Calculated properties

r²SCAN gives orthorhombic Mo₂NH (Imma, orthorhombic) an energy of formation of -0.2 eV per atom.
r2SCAN+U predicts that tetragonal Cs₂CrF₅ (P4/mmm, tetragonal) has an energy of formation of -3.1 eV per atom.
r2SCAN+U predicts that Fe(OH)2F (Cc) has an energy of formation of -1.6 eV per atom.
HSE gives hexagonal LiSr₂AuP₂ (P6̄m2, hexagonal) a computed band gap of 0.3 eV.